* hcp Pt, (11-20) facet, film 9.7 angstroms in thickness: PET-OMat-S (machine-learned potential) surface energy σ 1.6 J m-2 [experiment: Pt (Fm-3m): mean surface energy 2.28 J/m² (polycrystal)]
* Si3AsP2, 2D sheet: r2SCAN+D3(BJ) ionization potential (IP) 5.8 eV
* 3R-MoSe2, 2D sheet, 2 monolayers: PW91 (remark: doubtful) CBM depth below vacuum 3.9 eV
* GeSi3 [R3m], neutral F interstitial, 28-atom cell, Ge-rich: SevenNet-0 (machine-learned potential) E_f -1.9 eV
* cubic Sc4AlRu3 [Im-3m]: PET-OMat-S (machine-learned potential) Hill-averaged shear modulus G_H 57.92 GPa, Young's modulus (Voigt–Reuss–Hill average) 150.0 GPa, frequency of the highest optical mode at Γ in the computed cell 372.2 1/cm, enthalpy of mixing ΔH_mix from the Pm-3m end members ScRu and ScAl -39.03 meV per atom, Poisson's ratio (Voigt–Reuss–Hill average) 0.295, polycrystalline longitudinal elastic wave velocity v_l 5.673 km/s
* trigonal In2NP [P3m1]: PET-MAD-S 1.6 (machine-learned potential) average volume per atom 20 A^3/atom
* orthorhombic PtNiSi2 [Pmn21], (100) facet, film 5.2 angstroms in thickness: MACE-MPA-0 (machine-learned potential) surface energy σ 1.6 J m-2
* hexagonal Ag3As [P63cm], selenium substitutional on arsenic (Se_As), on 1 of 6 sublattice sites: DFT (PBEsol) energy of substitution 0.0 eV
* Ru3Ni [Cmc21], (110) surface, 4.5 Å film: DFT (LDA) (remark: doubtful: it includes the strain energy of another functional's geometry) surface energy σ 3.8 J m-2
* Cr3Si [Fm-3m], (110) surface, 4.0 Å film: DFT (PBE) (remark: doubtful) average DOS within approximately ±0.2 eV of the Fermi level 0.681 states/eV per atom, spin polarization near the Fermi level 28.27 %, maximum atom-resolved spin moment 2.027 μB
* tetragonal YScCu2 [P4/mmm]: DFT (r2SCAN) average volume per atom 19 A^3/atom
* Sb3InGa2Se6Te3, 2D sheet: DFT (PBEsol) (remark: doubtful) ionization potential (IP) 4.5 eV